Computed values

## K$_3$Ba$_3$Fe$_8$Co$_4$As$_{12}$ [Cmmm]
r²SCAN results
density ρ: 5.54 g/cm³
E$_{hull}$ (compound itself excluded from the hull): 30 meV atom⁻¹
cohesive energy: 3.82 eV/atom
Fermi-level density of states: 0.38 per eV per atom

## manganese tungsten oxide (Mn$_2$WO$_7$) [P$\bar{1}$]
r2SCAN+U+rVV10 results
density ρ: 6.78 g/cm³
E$_{hull}$ (compound itself excluded from the hull): 51 meV atom⁻¹

## YMgScZrO6 [R3]
r²SCAN results
density ρ: 4.66 g/cm³
cohesive energy: 6.85 eV/atom

## silver zirconium oxide (AgZrO$_3$) [P2$_1$]
r²SCAN results
density ρ: 6.52 g/cm³

## palladium zirconium oxide (PdZrO$_3$) [P2$_1$]
r²SCAN results
density ρ: 6.93 g/cm³
E$_{hull}$ (compound itself excluded from the hull): 61 meV atom⁻¹
cohesive energy: 6.08 eV/atom
Fermi-level density of states: 0.05 per eV per atom

## gallium carbide (Ga$_3$C) [P$\bar{1}$]
r²SCAN results
density ρ: 5.16 g/cm³
E$_{hull}$ (compound itself excluded from the hull): 54 meV atom⁻¹
cohesive energy: 3.98 eV/atom
Fermi-level density of states: 0.21 per eV per atom

## titanium platinum antimonide (TiPt$_3$Sb$_5$) [P2$_1$]
r2SCAN+rVV10 results
density ρ: 10.31 g/cm³
E$_{hull}$ (compound itself excluded from the hull): 136 meV atom⁻¹
cohesive energy: 4.65 eV/atom
Fermi-level density of states: 0.05 per eV per atom

## NaTi$_2$Ge$_2$NOF$_{18}$ [P2$_1$]
r²SCAN results
density ρ: 3.10 g/cm³
E$_{hull}$ (compound itself excluded from the hull): 13 meV atom⁻¹
cohesive energy: 4.44 eV/atom

## sodium niobate (NaNbO$_3$) [Pna2$_1$]
r²SCAN results
density ρ: 4.60 g/cm³
E$_{hull}$ (compound itself excluded from the hull): -48 meV atom⁻¹
cohesive energy: 5.95 eV/atom
measured: NaNbO3 (orthorhombic, Pbcm): density 4.55 g/cm³

## hafnium sulfide (Hf$_3$S$_5$) [P$\bar{1}$]
r2SCAN+rVV10 results
density ρ: 7.02 g/cm³
E$_{hull}$ (compound itself excluded from the hull): -2 meV atom⁻¹
cohesive energy: 6.23 eV/atom
Fermi-level density of states: 0.32 per eV per atom

## calcium copper zinc nitride (Ca$_2$CuZn$_2$N$_3$) [C2/c], nonmagnetic calculation
r²SCAN results
density ρ: 4.52 g/cm³
cohesive energy: 3.68 eV/atom

## Ca3WInAs5 [Cm]
r²SCAN results
density ρ: 5.28 g/cm³
E$_{hull}$ (compound itself excluded from the hull): 117 meV atom⁻¹
cohesive energy: 3.86 eV/atom
Fermi-level density of states: 0.16 per eV per atom

## Al$_2$SiN$_3$ [Pmn2$_1$]
r²SCAN results
density ρ: 3.09 g/cm³
cohesive energy: 5.71 eV/atom

## PtSnO$_3$(CO$_3$) [P1]
r2SCAN+rVV10 results
density ρ: 6.96 g/cm³
E$_{hull}$ (compound itself excluded from the hull): 203 meV atom⁻¹
cohesive energy: 4.95 eV/atom

## Au6AlSi [Pmc21]
r²SCAN results
density ρ: 14.27 g/cm³
E$_{hull}$ (compound itself excluded from the hull): 35 meV atom⁻¹
cohesive energy: 3.70 eV/atom
Fermi-level density of states: 0.28 per eV per atom

## Pd3Ge2O5 [P321]
r²SCAN results
density ρ: 5.06 g/cm³
E$_{hull}$ (compound itself excluded from the hull): 340 meV atom⁻¹
cohesive energy: 4.29 eV/atom
Fermi-level density of states: 0.27 per eV per atom

## intermetallic LaAuSn [P6$_3$mc]
r²SCAN results
density ρ: 9.53 g/cm³
E$_{hull}$ (compound itself excluded from the hull): -80 meV atom⁻¹
cohesive energy: 4.49 eV/atom
Fermi-level density of states: 0.11 per eV per atom

## Mn2Rh2S5 [Pca21]
r2SCAN+U results
density ρ: 4.84 g/cm³
E$_{hull}$ (compound itself excluded from the hull): 36 meV atom⁻¹

## Ca4SiO2 [Amm2]
r²SCAN results
density ρ: 2.77 g/cm³
E$_{hull}$ (compound itself excluded from the hull): 38 meV atom⁻¹
cohesive energy: 4.72 eV/atom
Fermi-level density of states: 0.09 per eV per atom

## lead diselenide (PbSe$_2$) [Pa$\bar{3}$]
r2SCAN+rVV10 results
density ρ: 6.56 g/cm³
E$_{hull}$ (compound itself excluded from the hull): 67 meV atom⁻¹
cohesive energy: 3.21 eV/atom

## Mn$_2$O(PO$_4$) [C2/c]
r²SCAN results
density ρ: 4.01 g/cm³
E$_{hull}$ (compound itself excluded from the hull): 20 meV atom⁻¹
cohesive energy: 5.25 eV/atom

## magnesium vanadium boride (MgV$_2$B$_6$) [P6$_3$/mmc]
PBEsol results
density ρ: 4.38 g/cm³
E$_{hull}$ (compound itself excluded from the hull): 6 meV atom⁻¹
Fermi-level density of states: 0.11 per eV per atom

## In$_2$AsN [P2$_1$]
r2SCAN+rVV10 results
density ρ: 6.13 g/cm³
E$_{hull}$ (compound itself excluded from the hull): 87 meV atom⁻¹
cohesive energy: 3.46 eV/atom
Fermi-level density of states: 0.01 per eV per atom

## zinc manganese fluoride (ZnMnF$_4$) [I4$_1$md]
r2SCAN+U results
density ρ: 4.40 g/cm³
E$_{hull}$ (compound itself excluded from the hull): 6 meV atom⁻¹